{"compound": "rutile TiO2 with 1 Mg for Ti and 1 O vacancy in 8 formula units", "system": "lowest arrangement found, (101) film clamped to the lattice of MoO2, space group P1", "method": "LDA", "remark": "not checked against measurements; for one orientation of the dopants", "energy cost of straining the stress-free cell [meV per formula unit]": 75.4, "average in-plane stress (tensile positive) [GPa]": 9.4, "in-plane misfit strain from the basal lattice constant (tensile positive) [%]": 5.46, "in-plane strain imposed via lattice parameter c (positive = tensile) [%]": -6.57}
{"compound": "perovskite LaAlO3", "system": "(110) film at -2% biaxial strain, space group Imma", "method": "PBEsol", "remark": "not checked against measurements", "energy cost of straining the stress-free cell [meV per formula unit]": 51.2, "average in-plane stress (tensile positive) [GPa]": -8.5}
{"compound": "Sr3Ti2O7 in the Ruddlesden-Popper structure", "system": "coherently strained (001) film, biaxial ε∥ = +0.5%, I4/mmm symmetry", "method": "r2SCAN+rVV10", "remark": "not checked against measurements", "energy cost of straining the stress-free cell [meV per formula unit]": 7.7, "average in-plane stress (tensile positive) [GPa]": 1.6}
{"compound": "TiO2 in the rutile structure with Zr occupying 1 of the Ti sites in 8 formula units", "system": "coherently strained (001) film, biaxial ε∥ = 0%, C2/m symmetry", "method": "PBEsol", "remark": "not checked against measurements", "energy cost of straining the stress-free cell [meV per formula unit]": 0.0, "average in-plane stress (tensile positive) [GPa]": 0.0}
{"compound": "TiO2 in the rutile structure with Ge occupying 1 of the Ti sites in 8 formula units", "system": "monoclinic Cm structure, constrained to the IrO2 lattice in the (110) film plane", "method": "r2SCAN+rVV10", "remark": "not checked against measurements; for one orientation of the dopants", "energy cost of straining the stress-free cell [meV per formula unit]": 163.9, "average in-plane stress (tensile positive) [GPa]": 10.0, "in-plane misfit strain from the basal lattice constant (tensile positive) [%]": -1.98, "in-plane strain imposed via lattice parameter c (positive = tensile) [%]": 7.33}
{"compound": "perovskite cell of 4 SrTiO3 units with 1 of its titanium atoms replaced by zirconium", "system": "(001) film, +1% epitaxial strain, P1 structure", "method": "PBEsol", "remark": "not checked against measurements; for one orientation of the dopants", "energy cost of straining the stress-free cell [meV per formula unit]": 16.2, "average in-plane stress (tensile positive) [GPa]": 2.7}
{"compound": "perovskite compound LaScO3", "system": "coherently strained (111) film, biaxial ε∥ = -2%, P21/c symmetry", "method": "LDA", "remark": "not checked against measurements", "energy cost of straining the stress-free cell [meV per formula unit]": 41.2, "average in-plane stress (tensile positive) [GPa]": -6.0}
{"compound": "perovskite compound SrHfO3", "system": "coherently strained (001) film, biaxial ε∥ = -1%, P21/m symmetry", "method": "LDA", "remark": "not checked against measurements", "energy cost of straining the stress-free cell [meV per formula unit]": 13.6, "average in-plane stress (tensile positive) [GPa]": -3.5}
{"compound": "rutile-type TiO2 with 1 Al on the Ti sublattice and 1 F on the O sublattice per 8-formula-unit cell", "system": "lowest-energy config. found, (001) film, ε_biaxial = +2%, SG Cm", "method": "r2SCAN+rVV10", "remark": "not checked against measurements", "energy cost of straining the stress-free cell [meV per formula unit]": 25.3, "average in-plane stress (tensile positive) [GPa]": 6.2}
{"compound": "perovskite compound GdScO3", "system": "coherently strained (001) film, biaxial ε∥ = +1%, P21/m symmetry", "method": "LDA", "remark": "not checked against measurements", "energy cost of straining the stress-free cell [meV per formula unit]": 11.4, "average in-plane stress (tensile positive) [GPa]": 3.0}
{"compound": "TiO2 in the rutile structure with Si occupying 1 of the Ti sites in 8 formula units", "system": "(110) epi layer, fully strained to SnO2, sp. gr. P1", "method": "PBEsol", "remark": "not checked against measurements; for one orientation of the dopants", "energy cost of straining the stress-free cell [meV per formula unit]": 322.3, "average in-plane stress (tensile positive) [GPa]": 11.4, "in-plane misfit strain from the basal lattice constant (tensile positive) [%]": 4.80, "in-plane strain imposed via lattice parameter c (positive = tensile) [%]": 10.23}
{"compound": "rutile polymorph of TiO2", "system": "(100) epi layer, fully strained to WO2, sp. gr. C2", "method": "PBEsol", "remark": "not checked against measurements", "energy cost of straining the stress-free cell [meV per formula unit]": 167.1, "average in-plane stress (tensile positive) [GPa]": -8.6, "in-plane misfit strain from the basal lattice constant (tensile positive) [%]": 6.46, "in-plane strain imposed via lattice parameter c (positive = tensile) [%]": -5.80}
{"compound": "rutile polymorph of TiO2", "system": "coherently strained (101) film, biaxial ε∥ = -3%, P21/c symmetry", "method": "LDA", "remark": "not checked against measurements", "energy cost of straining the stress-free cell [meV per formula unit]": 71.4, "average in-plane stress (tensile positive) [GPa]": -13.1}
{"compound": "rutile TiO2 with 1 Si for Ti in 8 formula units", "system": "(101) film clamped to the lattice of MoO2, space group P1", "method": "LDA", "remark": "not checked against measurements", "energy cost of straining the stress-free cell [meV per formula unit]": 136.6, "average in-plane stress (tensile positive) [GPa]": 11.2, "in-plane misfit strain from the basal lattice constant (tensile positive) [%]": 6.83, "in-plane strain imposed via lattice parameter c (positive = tensile) [%]": -4.72}
{"compound": "perovskite cell of 4 SrTiO3 units with 3 of its strontium atoms replaced by barium", "system": "lowest arrangement found, (110) film at +2% biaxial strain, space group Pm", "method": "LDA", "remark": "not checked against measurements; for one orientation of the dopants", "energy cost of straining the stress-free cell [meV per formula unit]": 45.0, "average in-plane stress (tensile positive) [GPa]": 5.6}
{"compound": "rs-MgO (16-f.u. supercell, 4 Mg replaced with Be)", "system": "pseudomorphic (111) film on NbN, one SQS supercell, P1 symmetry", "method": "r2SCAN+rVV10", "remark": "not checked against measurements; the rock-salt cell is probably only metastable; the rock-salt cell is far from its ideal form; for one orientation of the dopants", "energy cost of straining the stress-free cell [meV per formula unit]": 55.8, "average in-plane stress (tensile positive) [GPa]": -0.3, "biaxial misfit strain (+ tensile, − compressive) [%]": 5.99}
{"compound": "perovskite compound SrSnO3", "system": "coherently strained (111) film, biaxial ε∥ = -2%, P21/c symmetry", "method": "PBEsol", "remark": "not checked against measurements", "energy cost of straining the stress-free cell [meV per formula unit]": 45.9, "average in-plane stress (tensile positive) [GPa]": -5.9}
{"compound": "Si-alloyed anatase TiO2 with 1 Si on the Ti sublattice per 8 formula units", "system": "Cm phase under -2% (101) epitaxial strain", "method": "PBEsol", "remark": "not checked against measurements", "energy cost of straining the stress-free cell [meV per formula unit]": 21.9, "average in-plane stress (tensile positive) [GPa]": -5.1}
{"compound": "NaCl-type MgO", "system": "coherently strained (001) film, biaxial ε∥ = +1%, I4/mmm symmetry", "method": "LDA", "remark": "not checked against measurements", "energy cost of straining the stress-free cell [meV per formula unit]": 4.0, "average in-plane stress (tensile positive) [GPa]": 3.5}
{"compound": "perovskite cell of 8 SrTiO3 units with 4 of its strontium atoms replaced by calcium", "system": "one quasi-random cell, (001) film clamped to the lattice of SrRuO3, space group Pm", "method": "PBEsol", "remark": "not checked against measurements; the perovskite cell's tilts and polarity may come from its cation order; for one orientation of the dopants", "energy cost of straining the stress-free cell [meV per formula unit]": 7.2}
{"compound": "perovskite compound SrTiO3", "system": "Cm phase under 0% (110) epitaxial strain", "method": "LDA", "remark": "not checked against measurements; its symmetry isn't settled", "energy cost of straining the stress-free cell [meV per formula unit]": 0.4, "average in-plane stress (tensile positive) [GPa]": 0.2}
{"compound": "Sr3Hf2O7 in the Ruddlesden-Popper structure", "system": "coherently strained (001) film, biaxial ε∥ = -2%, C2/c symmetry", "method": "r2SCAN+rVV10", "remark": "not checked against measurements", "energy cost of straining the stress-free cell [meV per formula unit]": 74.5, "average in-plane stress (tensile positive) [GPa]": -3.0}
{"compound": "rutile cell of 16 TiO2 formula units with 2 Ti replaced with Al and 1 O atom removed", "system": "lowest-energy configuration found, (100) film coherently strained to RuO2, space group P1", "method": "r2SCAN+rVV10", "remark": "not checked against measurements; the rutile cell can't hold a distortion that may lower it", "energy cost of straining the stress-free cell [meV per formula unit]": 91.1, "average in-plane stress (tensile positive) [GPa]": 7.2, "in-plane misfit strain from the basal lattice constant (tensile positive) [%]": -2.24, "in-plane strain imposed via lattice parameter c (positive = tensile) [%]": 5.62}
{"compound": "Sr5Ti4O13 in the Ruddlesden-Popper structure", "system": "(001) film clamped to the lattice of SrVO3, space group Ccce", "method": "r2SCAN+rVV10", "remark": "not checked against measurements", "energy cost of straining the stress-free cell [meV per formula unit]": 207.1, "average in-plane stress (tensile positive) [GPa]": -6.5, "biaxial misfit strain (+ tensile, − compressive) [%]": -1.91}
{"compound": "anatase TiO2", "system": "(001) film strained 50% of the way to the lattice of LaNiO3, space group I41/amd", "method": "LDA", "remark": "not checked against measurements", "energy cost of straining the stress-free cell [meV per formula unit]": 0.3, "average in-plane stress (tensile positive) [GPa]": 0.7, "biaxial misfit strain (+ tensile, − compressive) [%]": 0.22}
{"compound": "rutile cell of 8 TiO2 formula units with 2 Ti replaced with Ga and 1 O atom removed", "system": "(110) film, biaxial strain ε = 0%, minimum-energy configuration among those sampled, P1", "method": "PBEsol", "remark": "not checked against measurements; for one orientation of the dopants", "energy cost of straining the stress-free cell [meV per formula unit]": 0.0, "average in-plane stress (tensile positive) [GPa]": 0.0}
{"compound": "rutile polymorph of TiO2", "system": "(110) film strained 50% of the way to the lattice of SnO2, space group Ima2", "method": "PBEsol", "remark": "not checked against measurements; its symmetry isn't settled", "energy cost of straining the stress-free cell [meV per formula unit]": 88.8, "average in-plane stress (tensile positive) [GPa]": 11.4, "in-plane misfit strain from the basal lattice constant (tensile positive) [%]": 1.91, "in-plane strain imposed via lattice parameter c (positive = tensile) [%]": 4.63}
{"compound": "rutile cell of 8 TiO2 formula units with 2 Ti replaced with Al and 1 O atom removed", "system": "lowest-energy config. found, (001) film, ε_biaxial = -2%, SG Cm", "method": "LDA", "remark": "not checked against measurements", "energy cost of straining the stress-free cell [meV per formula unit]": 25.1, "average in-plane stress (tensile positive) [GPa]": -7.0}
{"compound": "perovskite compound SrZrO3", "system": "coherently strained (001) film, biaxial ε∥ = -1%, P21/m symmetry", "method": "LDA", "remark": "not checked against measurements", "energy cost of straining the stress-free cell [meV per formula unit]": 12.6, "average in-plane stress (tensile positive) [GPa]": -3.2}
{"compound": "(La, Al) co-substituted perovskite SrTiO3 (1 La on Sr sites and 1 Al on Ti sites per 4 formula units)", "system": "lowest-energy configuration found, (001) film coherently strained to SrMoO3, space group P1", "method": "r2SCAN+rVV10", "remark": "not checked against measurements; for one orientation of the dopants", "energy cost of straining the stress-free cell [meV per formula unit]": 79.2, "average in-plane stress (tensile positive) [GPa]": 7.3, "biaxial misfit strain (+ tensile, − compressive) [%]": 2.48}
{"compound": "perovskite compound BaZrO3", "system": "(001) film at +3% biaxial strain, space group Ima2", "method": "r2SCAN+rVV10", "remark": "not checked against measurements; its symmetry isn't settled", "energy cost of straining the stress-free cell [meV per formula unit]": 136.5, "average in-plane stress (tensile positive) [GPa]": 9.4}
{"compound": "TiO2 in the rutile structure with Ge occupying 1 of the Ti sites in 8 formula units", "system": "coherently strained (110) film, biaxial ε∥ = 0%, C2/m symmetry", "method": "LDA", "remark": "not checked against measurements; for one orientation of the dopants", "energy cost of straining the stress-free cell [meV per formula unit]": 0.0, "average in-plane stress (tensile positive) [GPa]": 0.0}